| crystal | space group | case | functional | remark | result |
|---|---|---|---|---|---|
| amorphous Si3N4 with 4.3 NH2 and 4.3 NH per nm² | - | O atom (in C11H20O2; bonded to C, and to Si of the surface; accepting an H bond from O) of reacted 2,2,6,6-tetramethyl-3,5-heptanedione (enol) (inserted into a surface Si-N bond), coverage 0.43 per nm² | r²SCAN ΔSCF on r²SCAN+rVV10 geometries | not checked against measurements; one small patch, and a learned potential made the glass; the surface is metastable, as it has a lower form; other products may be lower | core-level O 1s binding-energy shift (relative to O bonded to C in gaseous Hthd) -1.32 eV; initial-state part of the O 1s shift (relative to O bonded to C in gaseous Hthd) -0.39 eV; final-state (screening) part of the O 1s shift (relative to O bonded to C in gaseous Hthd) -0.93 eV |
| Al4Sb3As | P-43m | interstitial Cr, an ordered alloy | r²SCAN+rVV10 with HSE06 band edges | a lower state may be missing; a charge may not be stable; a further charge may be stable | highest stable charge state 2 e |
| hexagonal La2O3 | - | substitutional Ti impurity at the La site (Ti_La), net spin 1 μB at charge +2 and 0 μB at charge +1 | HSE06 hybrid DFT | such values missed their lab check | energy of the effective phonon mode at charge +2, 1D configuration coordinate for the +2/+1 transition 22 meV; lattice relaxation energy in charge state +1, starting from the relaxed structure of charge state +2 1.15 eV; Huang–Rhys factor on the q = +1 potential energy surface, starting from the q = +2 structure 39; energy of the effective phonon mode at charge +1, 1D configuration coordinate for the +2/+1 transition 25 meV; luminescence band width at 0 K for capture of an electron by the defect with charge +2 0.47 eV |
| AlN | - | substitutional C impurity at the Al site (C_Al), charge +2, Cs symmetry, local vibrational mode: the highest of 3 | r2SCAN meta-GGA | - | mode kinetic energy fraction on the defect C 0.70; highest single-atom kinetic energy fraction of the mode among 3 N neighbors at 1.42 Å from the defect C atom 0.12; fraction of the mode's kinetic energy on an N atom 1.42 Å from the defect's C (2nd largest fraction among 3 such atoms) 0.07; fraction of the mode's kinetic energy on an N atom 1.42 Å from the defect's C (3rd largest fraction among 3 such atoms) 0.04; vibration angle of the defect's C atom with respect to the c-axis 21 deg |
| N-doped 180° (010) domain wall (N on the O site) in the polar orthorhombic Pca2_1 phase of HfO2 | - | with the tetragonal pattern kept and the polar layers in register, at +1% biaxial strain across the polar axis, charge -1, defect at (0.25, 0.75, 0.25) of the non-polar parent's cell, 3-fold O site, one defect per 53 Å² of wall | HSE06 on r²SCAN+rVV10 geometries | not checked against measurements; uncorrected for its images' field, which can attract the wall | binding energy of the defect to the domain wall, positive for attraction 0.132 eV; magnitude of the energy change of the defect from one domain to the other 0.000 eV |
| amorphous SiO2 with 4.1 OH per nm² | - | reaction (O)2BCl* + H2O → (O)2B(OH)* + HCl (co-reactant's ligand exchange; following O-H* + BCl3 → O-BCl2* + HCl and then O-H* + O-BCl2* → (O)2BCl* + HCl; the grafted B is bonded to two O of the surface), 1.45 nm² cell | r²SCAN+rVV10 | one patch of a glass that a learned potential made; so low a frequency is only rough | lower bound on the imaginary barrier frequency ω‡ 192 cm⁻¹ |
| the aqueous cleavage of the Si-Ge bond of SiH(GeH3)(SiH3)-GeH3 (a cluster model of SiGe) by OH⁻ | - | 3 further explicit waters, etchant at 1 mol/L, associative path | r²SCAN-D4/SMD//B3LYP-D4 | this method missed its lab check; the change with temperature is unreliable; ωB97M-V's barriers for Ge and SiGe are far above those from measured etch rates | decadic logarithm of the Eyring–Polanyi rate per bond in s⁻¹ at 80 °C with etchant at 1 mol dm⁻³ 3.6 |
| amorphous In-Ga-Zn oxide (In:Ga:Zn = 1:3:6) | - | O atom (bonded to 4 Zn; 2.77 Å from the defect) at an O vacancy with one H 2.9 Å away (charge -1; as H on metal; the missing O was bonded to 1 Ga and 3 Zn; the metals nearest to the vacant site are Zn at 1.7 Å, Ga at 1.7 Å, Zn at 1.7 Å, Zn at 2.6 Å and Zn at 2.9 Å) | LAK on r²SCAN geometries | such values missed their lab check; a learned potential made the glass; metals trap two of the electrons, and in HSE06 such forms are almost never as stable as charge +1 | NQCC C_Q for ¹⁷O -2.61 MHz |
| beta-Ga2O3 | - | substitutional Nb impurity at the Ga site (Nb_Ga), charge +1, spin 1/2, on the Ga site with 6 O at a mean 2.00 Å, about Cs symmetry, nucleus: Ga with 4 O at 1.82 to 1.90 Å, 3.38 Å from the atom with the most spin | PBEsol on HSE06 geometries | - | ⁶⁹Ga quadrupolar coupling constant CQ 20.8 MHz; net unpaired spin inside the atomic Voronoi polyhedron 0.002 electrons |
| amorphous ternary oxide containing indium and gallium in a mole ratio of 1 to 2 | - | O atom (bonded to 1 In and 2 Ga; to 1 In and 3 Ga without the defect; 3.05 Å from the defect) at an O vacancy (charge +2; the missing O was bonded to 2 In and 1 Ga; nearest metals In at 2.2 Å, In at 2.3 Å, Ga at 2.8 Å, Ga at 3.3 Å and Ga at 3.5 Å) | r2SCAN meta-GGA | such values missed their lab check; a learned potential made the glass; includes a lasting rearrangement of the glass | NQCC C_Q for ¹⁷O 4.44 MHz; η (EFG) 0.25 |
| aqueous [Ru(C2H4NO2)3] complex | - | octahedral, doublet, ligand bound by 3 amine N and 3 carboxyl O; ligand, in any protonation state: glycinate | B3LYP-D4/C-PCM with no outer waters | - | d(N–H) of the most positively charged hydrogen 1.024 Å; zero-point energy 562.5 kJ mol⁻¹; coordination number of Ru 6 |
| product complex (PC) for RhClI2 + HI → RhI3 + HCl (protolysis, gas phase) | - | singlet | ωB97X-D3(BJ) | - | rhodium–chlorine distance for the bond that the reaction cleaves 2.52 Å; Mayer bond order of the Rh–Cl bond broken in the reaction 0.39; hydrogen–iodine distance for the bond that the reaction cleaves 2.79 Å; Mayer bond order of the H–I bond broken in the reaction 0.05; rhodium–iodine distance for the bond that the reaction forms 2.48 Å; Mayer bond index of the Rh-I bond that the reaction creates 1.11 |
| m-ZrO2 | - | substitutional Ni impurity at the Zr site (Ni_Zr), net spin 1 μB at charge -1 and 2 μB at charge -2 | DD-r²SCAN | such values missed their lab check | vertical transition energy for radiative electron capture, initial charge state -1 3.20 eV; vertical excitation energy from the defect level to the CBM, initial charge state -2 5.44 eV |
| atomic Si adsorbed on Ni-terminated δ-Ni2Si(100) (axes b < a < c) precovered with 15.3 Si per nm² | - | 1.05 nm² cell | rev-vdW-DF2 | this method missed its lab check on clean surfaces | energy of formation from SiH4(g) and H2(g) 0.15 eV |
| aqueous Si-O scission with H3PO4 as the etching species (SiF3-OSiF3 cluster for SiO2) | - | 3 further explicit waters, etchant at 1 mol/L, associative path | r²SCAN-D4/SMD//B3LYP-D4 | this method missed its lab check | ΔG‡ at 25 °C (maximum rise in G from the reactants or any prior minimum) 34.5 kJ mol⁻¹; decadic logarithm of the Eyring–Polanyi rate per bond in s⁻¹ at 25 °C with etchant at 1 mol dm⁻³ 6.7 |
| C_i near the interface of nitrided SiO2 with polar-face 4H-SiC | - | 0.6 Å into the amorphous SiO2 from interface 2, the C face, (000-1), of 4H-SiC against nitrided SiO2, bonded to 1 C + 3 Si at charge +2, bonded to 1 C + 2 Si at charge -4 | TASK | one site in one model; includes a wider rearrangement of the stack; the defect moves or rebonds away from this site; its depth differs with its charge; the same calculation in HSE06 missed its lab check | Hubbard U of the defect level, U_eff, with q = 0 as the middle charge state 3.09 eV |